At the PBEsol on rescaled r2SCAN geometries level, a pair of substitutional In and Rh atoms on the Cu sublattice of copper (space group No. 225) (periodic simulation cell of 108 sites) (remark: the same calculation in r2SCAN missed its lab check on indium's pairs in Cu and Ag) shows a binding energy (of the most stable configuration found, positive if they attract) of 0.128 eV.